Computed values

## Ba$_2$AlV$_2$F$_{11}$ [P3$_2$], temperature: 100
Boltzmann equation in r2SCAN+U results
average phonon linewidth-to-frequency ratio at 100 K from the Boltzmann transport equation with r2SCAN+U: 1.55 %
κ$_C$/(κ$_P$ + κ$_C$) at T = 100 K (r2SCAN+U phonon BTE): 17.57 %